B2GP-PLYP-D3(BJ)//ωB97X-D3(BJ) predicts that the gas-phase dissociation PdH(acac) → Pd(acac) + H (acac: acetylacetonato) (remark: not checked against measurements) has a bond dissociation energy D_0 of 2.22 eV.
PBE0-D3(BJ)//ωB97X-D3(BJ) predicts that cleavage of the Zr(O)H–H bond in gas-phase Zr(O)H$_{2}$ (remark: not checked against measurements) has a bond dissociation energy D_0 of 2.83 eV.
PBE0-D3(BJ)//ωB97X-D3(BJ) gives the gas-phase dissociation Hf(NMe2)2(OH) → Hf(NMe2)2 + OH (remark: not checked against measurements) a bond dissociation energy D_0 of 5.44 eV.
B2GP-PLYP-D3(BJ)//ωB97X-D3(BJ) predicts that the splitting of AgO(g) into atomic silver and atomic oxygen (remark: not checked against measurements) has a bond dissociation energy D_0 of 1.85 eV.
ωB97M-V//ωB97X-D3(BJ) predicts that the gas-phase dissociation ZnCpEt → ZnCp + C2H5 (remark: not checked against measurements) has a bond dissociation energy D_0 of 2.83 eV.
CCSD(T)//ωB97X-D3(BJ) predicts that cleavage of the ZrCl$_{2}$Br–Cl bond in gas-phase ZrCl$_{3}$Br (remark: not checked against measurements) has a bond dissociation energy D_0 of 4.88 eV.
PBE0-D3(BJ)//ωB97X-D3(BJ) gives cleavage of the CF$_{2}$Br–F bond in gas-phase CF$_{3}$Br (remark: not checked against measurements) a bond dissociation energy D_0 of 5.05 eV.
CCSD(T)//ωB97X-D3(BJ) gives cleavage of the CrO$_{2}$–Cl bond in gas-phase CrO$_{2}$Cl (remark: not checked against measurements; some of this molecule's thresholds have a large triples correction; spin-contaminated) a bond dissociation energy D_0 of 3.69 eV.
r2SCAN-D4//ωB97X-D3(BJ) gives cleavage of the CF$_{3}$N–O bond in gas-phase CF$_{3}$NO (parent molecule: trifluoronitrosomethane) (remark: not checked against measurements) a bond dissociation energy D_0 of 4.85 eV.
B2GP-PLYP-D3(BJ)//ωB97X-D3(BJ) predicts that the gas-phase dissociation AlCl2(OMe) → AlCl(OMe) + Cl (remark: not checked against measurements) has a bond dissociation energy D_0 of 4.96 eV.
CCSD(T)//ωB97X-D3(BJ) predicts that the unimolecular gas-phase decomposition of Te(SiH$_{3}$) to Te + SiH$_{3}$ (remark: not checked against measurements) has a bond dissociation energy D_0 of 2.57 eV.
B2GP-PLYP-D3(BJ)//ωB97X-D3(BJ) gives the gas-phase dissociation TiCpF → TiF + Cp (remark: not checked against measurements) a bond dissociation energy D_0 of 4.53 eV.
CCSD(T)//ωB97X-D3(BJ) predicts that cleavage of the CF$_{3}$CF$_{2}$CH$_{2}$–H bond in gas-phase CF$_{3}$CF$_{2}$CH$_{3}$ (parent molecule: 1,1,1,2,2-pentafluoropropane) (remark: not checked against measurements) has a bond dissociation energy D_0 of 4.47 eV.
CCSD(T)//ωB97X-D3(BJ) predicts that cleavage of the SiHCl$_{2}$–I bond in gas-phase SiHCl$_{2}$I (remark: not checked against measurements) has a bond dissociation energy D_0 of 3.11 eV.
r2SCAN-D4//ωB97X-D3(BJ) predicts that the gas-phase dissociation Mg(vinyl)2 → Mg(vinyl) + C2H3 (remark: not checked against measurements) has a bond dissociation energy D_0 of 2.77 eV.
ωB97M-V//ωB97X-D3(BJ) predicts that the splitting of NiCl(g) into atomic nickel and atomic chlorine (remark: not checked against measurements; the double hybrid and the other functionals disagree; an electronic state is unsure) has a bond dissociation energy D_0 of 4.00 eV.
CCSD(T)//ωB97X-D3(BJ) predicts that cleavage of the SnBr$_{3}$–I bond in gas-phase SnBr$_{3}$I (remark: not checked against measurements) has a bond dissociation energy D_0 of 2.35 eV.
ωB97M-V//ωB97X-D3(BJ) gives cleavage of the AlH(OH$_{2}$)–H bond in gas-phase AlH$_{2}$(OH$_{2}$) (remark: not checked against measurements; a structure keeps a stray imaginary mode) a bond dissociation energy D_0 of 2.15 eV.
r2SCAN-D4//ωB97X-D3(BJ) gives the gas-phase dissociation ScH(OMe)2 → Sc(OMe)2 + H (remark: not checked against measurements) a bond dissociation energy D_0 of 2.96 eV.
B2GP-PLYP-D3(BJ)//ωB97X-D3(BJ) gives cleavage of the MoSF$_{2}$–F bond in gas-phase MoSF$_{3}$ (remark: not checked against measurements; spin-contaminated) a bond dissociation energy D_0 of 4.78 eV.
B2GP-PLYP-D3(BJ)//ωB97X-D3(BJ) predicts that the gas-phase dissociation MnMe(CO)3 → MnMe(CO)2 + CO (remark: not checked against measurements; a ground state's spin is unsure; spin-contaminated) has a bond dissociation energy D_0 of 1.93 eV.
r2SCAN-D4//ωB97X-D3(BJ) predicts that the gas-phase dissociation RuCpMe(CO) → RuCpMe + CO (remark: not checked against measurements) has a bond dissociation energy D_0 of 2.29 eV.
ωB97M-V//ωB97X-D3(BJ) gives cleavage of the B(OH)$_{2}$–H bond in gas-phase BH(OH)$_{2}$ (remark: not checked against measurements) a bond dissociation energy D_0 of 4.55 eV.
PBE0-D3(BJ)//ωB97X-D3(BJ) predicts that cleavage of the SnCl$_{3}$–F bond in gas-phase SnFCl$_{3}$ (remark: not checked against measurements) has a bond dissociation energy D_0 of 4.42 eV.